Simulation summary

crystal & symmetry & system & theory & remark & result \\
\hline
MgZn$_{2}$F$_{6}$ & P$\bar{3}$1m & mobile holes (h⁺) & r2SCAN + SOC & - & thermoelectric power at 900 K and a carrier density of 1e+18 cm⁻³ 888 μV/K; thermoelectric power at 900 K and a carrier density of 1e+19 cm⁻³ 690 μV/K; thermoelectric power at 900 K and a carrier density of 1e+20 cm⁻³ 492 μV/K; thermoelectric power at 900 K and a carrier density of 1e+21 cm⁻³ 297 μV/K \\
Sr4BiNTe & I4mm & electrons & HSE06 + SOC & - & thermoelectric power at 900 K and a carrier density of 1e+18 cm⁻³ -505 μV/K; thermoelectric power at 900 K and a carrier density of 1e+19 cm⁻³ -320 μV/K; thermoelectric power at 900 K and a carrier density of 1e+20 cm⁻³ -149 μV/K \\
B2 ScIr & Pm$\bar{3}$m & n-type conduction & r2SCAN + SOC & The undoped crystal's own electrons and holes change the coefficient by 10 μV/K or more up to 10²¹ per cm³ at 300 K, up to 10²¹ at 600 K and up to 10²¹ at 900 K, and the second set's often at heavier doping and lower temperature too. Those values, of which some even have their sign reversed, hang on the overlap, and on giving electrons and holes the same relaxation time. HSE06 gives these bands no gap & thermoelectric power at 900 K and a carrier density of 1e+18 cm⁻³ -13 μV/K; thermoelectric power at 900 K and a carrier density of 1e+19 cm⁻³ -13 μV/K; thermoelectric power at 900 K and a carrier density of 1e+20 cm⁻³ -17 μV/K; thermoelectric power at 900 K and a carrier density of 1e+21 cm⁻³ -54 μV/K \\
TiO2(B) & C2/m & electrons & r2SCAN + SOC & - & thermoelectric power at 900 K and a carrier density of 1e+18 cm⁻³ -781 μV/K; thermoelectric power at 900 K and a carrier density of 1e+19 cm⁻³ -583 μV/K; thermoelectric power at 900 K and a carrier density of 1e+20 cm⁻³ -385 μV/K; thermoelectric power at 900 K and a carrier density of 1e+21 cm⁻³ -196 μV/K \\